First-principles data

compound; symmetry; case; theory; remark; result
tetragonal NbAu2Ag; P4/mmm, tetragonal; -; PBEsol+DMFT; -; "largest long-lived d-shell local moment in the paramagnetic state 0.176 Bohr magnetons; largest instantaneous d-shell moment m_inst 1.770 Bohr magnetons; QP mass enhancement 1.099"
wolframite-type NiMoO4; -; -2% equibiaxial strain in (001); PBEsol+DMFT; not the ground state; "largest long-lived d-shell local moment in the paramagnetic state 1.820 Bohr magnetons; largest instantaneous d-shell moment m_inst 1.875 Bohr magnetons"
delafossite CuAlO2; R-3m, rhombohedral; -1% [0001] uniaxial strain; PBEsol+DMFT; -; "largest long-lived d-shell local moment in the paramagnetic state 0.000 Bohr magnetons; largest instantaneous d-shell moment m_inst 0.369 Bohr magnetons"
orthorhombic Mo3Nb; Cmcm, orthorhombic; -; PBEsol+DMFT; -; "largest long-lived d-shell local moment in the paramagnetic state 0.078 Bohr magnetons; largest instantaneous d-shell moment m_inst 1.758 Bohr magnetons; QP mass enhancement 1.100"
trigonal Pt3Pd2; P-3m1, trigonal; -; PBEsol+DMFT; -; "largest long-lived d-shell local moment in the paramagnetic state 0.103 Bohr magnetons; largest instantaneous d-shell moment m_inst 0.741 Bohr magnetons; QP mass enhancement 1.074"
cubic ordered Ta0.5Nb0.5Al2; F-43m, cubic; -; PBEsol+DMFT; -; "largest long-lived d-shell local moment in the paramagnetic state 0.126 Bohr magnetons; largest instantaneous d-shell moment m_inst 1.749 Bohr magnetons; QP mass enhancement 1.046"
orthorhombic RuSi; Pnma, orthorhombic; -; PBEsol+DMFT; -; "largest long-lived d-shell local moment in the paramagnetic state 0.078 Bohr magnetons; largest instantaneous d-shell moment m_inst 1.434 Bohr magnetons; QP mass enhancement 1.144"
orthorhombic FeSbO4; Cmmm, orthorhombic; -; PBEsol+DMFT; -; "largest long-lived d-shell local moment in the paramagnetic state 4.720 Bohr magnetons; largest instantaneous d-shell moment m_inst 4.746 Bohr magnetons"
tetragonal CaTiN2; P4/nmm, tetragonal; -; PBEsol+DMFT; -; "largest long-lived d-shell local moment in the paramagnetic state 0.067 Bohr magnetons; largest instantaneous d-shell moment m_inst 1.352 Bohr magnetons"
rhombohedral VS2; R-3m, rhombohedral; constrained to the TaS2 lattice; PBEsol+DMFT; -; "largest long-lived d-shell local moment in the paramagnetic state 0.692 Bohr magnetons; largest instantaneous d-shell moment m_inst 1.881 Bohr magnetons; QP mass enhancement 1.655"
rhombohedral NiSnO3; R3c, rhombohedral; -; PBEsol+DMFT; not the ground state; "largest long-lived d-shell local moment in the paramagnetic state 1.883 Bohr magnetons; largest instantaneous d-shell moment m_inst 1.915 Bohr magnetons"
trigonal Ta4W2Ru3; P-3m1, trigonal; -; PBEsol+DMFT; -; "largest long-lived d-shell local moment in the paramagnetic state 0.183 Bohr magnetons; largest instantaneous d-shell moment m_inst 1.553 Bohr magnetons; QP mass enhancement 1.101"
rhombohedral Ca2FeAgO6; R-3, rhombohedral; -; PBEsol+DMFT; -; "largest long-lived d-shell local moment in the paramagnetic state 3.116 Bohr magnetons; largest instantaneous d-shell moment m_inst 3.353 Bohr magnetons"
tetragonal La2NiGaC; P4/mmm, tetragonal; -; PBEsol+DMFT; -; "largest long-lived d-shell local moment in the paramagnetic state 0.094 Bohr magnetons; largest instantaneous d-shell moment m_inst 1.095 Bohr magnetons; QP mass enhancement 1.096"
rhombohedral Pt2Co3; R-3m, rhombohedral; constrained to the Pt2Cu3 lattice; PBEsol+DMFT; -; "largest long-lived d-shell local moment in the paramagnetic state 1.450 Bohr magnetons; largest instantaneous d-shell moment m_inst 1.832 Bohr magnetons; QP mass enhancement 3.201"
B2 VRu; -; -; PBEsol+DMFT; -; "largest long-lived d-shell local moment in the paramagnetic state 0.451 Bohr magnetons; largest instantaneous d-shell moment m_inst 1.890 Bohr magnetons; QP mass enhancement 1.384"
rhombohedral CoTaO3; R-3, rhombohedral; constrained to the CoVO3 lattice; PBEsol+DMFT; -; "largest long-lived d-shell local moment in the paramagnetic state 1.846 Bohr magnetons; largest instantaneous d-shell moment m_inst 1.927 Bohr magnetons"
tetragonal IrRhIn2; P4/mmm, tetragonal; -; PBEsol+DMFT; -; "largest long-lived d-shell local moment in the paramagnetic state 0.082 Bohr magnetons; largest instantaneous d-shell moment m_inst 1.123 Bohr magnetons; QP mass enhancement 1.080"
Fe7Ga; I4/mmm; +3% biaxial strain in the (110) plane; PBEsol+DMFT; -; "largest long-lived d-shell local moment in the paramagnetic state 2.318 Bohr magnetons; largest instantaneous d-shell moment m_inst 2.610 Bohr magnetons"
hexagonal MoN2; P6_3/mmc, hexagonal; -; PBEsol+DMFT; -; "largest long-lived d-shell local moment in the paramagnetic state 0.000 Bohr magnetons; largest instantaneous d-shell moment m_inst 1.665 Bohr magnetons"
NbTa3; Immm; at 8 GPa; PBEsol+DMFT; -; "largest long-lived d-shell local moment in the paramagnetic state 0.148 Bohr magnetons; largest instantaneous d-shell moment m_inst 1.721 Bohr magnetons; QP mass enhancement 1.027"
orthorhombic Sc2Co2Al; Immm, orthorhombic; -; PBEsol+DMFT; -; "largest long-lived d-shell local moment in the paramagnetic state 0.161 Bohr magnetons; largest instantaneous d-shell moment m_inst 1.402 Bohr magnetons; QP mass enhancement 1.221"
tetragonal CuNb2Sb3; P-4m2, tetragonal; -1.5% [001] uniaxial strain; PBEsol+DMFT; -; "largest long-lived d-shell local moment in the paramagnetic state 0.171 Bohr magnetons; largest instantaneous d-shell moment m_inst 1.765 Bohr magnetons; QP mass enhancement 1.135"
trigonal TiZr2S3Se3; P3m1, trigonal; -; PBEsol+DMFT; -; "largest long-lived d-shell local moment in the paramagnetic state 0.017 Bohr magnetons; largest instantaneous d-shell moment m_inst 1.431 Bohr magnetons"